Computed values

Task: estimate the DFT-HSE06 result for RbZnCoH6 (#149).
Answer: computed band gap 3.17 eV

Q: What does EV93 give for C5FeO5 (#15)?
A: The computed band gap is 3.61 eV.